DFT results

Crystal & Symmetry & Functional & Surface formation energy [J m⁻²] \\
\hline
K3Tb(PO4)2(1 0 0) slab & P21/m, #11 & r²SCAN & 0.43 \\